{"compound": "WBr5 adsorbed on Si-terminated t-WSi2(112)", "method": "optB88-vdW//rev-vdW-DF2", "remark": "the same calculation in rev-vdW-DF2 missed its lab check", "chemisorption or physisorption energy (negative if bound) [eV]": -3.39, "formation energy relative to W(s), HBr(g) and H2(g) [eV]": -4.69}
{"compound": "SiH4 on the silanol-free α-quartz SiO2(0001) surface terminated by Si–O–Si bridges", "system": "coverage 0.70 per nm², intact", "method": "HSE06-D3//r2SCAN+rVV10", "remark": "not checked against measurements", "E_slab+ads − E_slab − E_ads,free [eV]": -0.24}
{"compound": "cyclo[CH(SiCl3)CHCHCHCH] adsorbed on Sc/Si-terminated ScSi(010) (axes c < a < b)", "method": "rev-vdW-DF2", "remark": "this method missed its lab check; some starts fell apart, so it may be short-lived", "chemisorption or physisorption energy (negative if bound) [eV]": -1.88, "reaction energy of formation from gaseous HCl, SiH4, CH4 and H2 [eV]": 1.56}
{"compound": "1-dimethylamino-2-methyl-2-propanol adsorbed on hydroxylated α-Al2O3(0001), with 15.3 bridging OH per nm²", "system": "coverage 0.73 per nm², intact", "method": "r2SCAN+rVV10", "remark": "not checked against measurements", "E_slab+ads − E_slab − E_ads,free [eV]": -1.11}
{"compound": "MgCp2 adsorbed on fluorinated monoclinic HfO2(001), with 7.6 bridging F per nm²", "system": "coverage 0.95 per nm², intact", "method": "ωB97M-V//r2SCAN+rVV10", "remark": "not checked against measurements; partly dissociated, with a bond stretched by over 18%; one of several forms of this termination; the surface is metastable, as it has a lower form", "E_slab+ads − E_slab − E_ads,free [eV]": -1.72}
{"compound": "TiCl4 adsorbed on the clean GaSb(110) surface", "system": "coverage 0.63 per nm², intact", "method": "r2SCAN+rVV10 in VASP", "remark": "this method missed its lab check", "E_slab+ads − E_slab − E_ads,free [eV]": -0.81}
{"compound": "CH3C(CH3)O adsorbed on Si-terminated C54-TiSi2(111)", "method": "rev-vdW-DF2", "remark": "this method missed its lab check", "chemisorption or physisorption energy (negative if bound) [eV]": -1.17, "formation energy (gas-phase references: CH4, H2O, H2) [eV]": 1.70}
{"compound": "HCN adsorbate on Si-terminated RhSi(011) with the MnP structure (lattice axes b < a < c)", "method": "rev-vdW-DF2", "remark": "this method missed its lab check", "chemisorption or physisorption energy (negative if bound) [eV]": -1.05, "formation energy (gas-phase references: CH4, NH3, H2) [eV]": 2.16}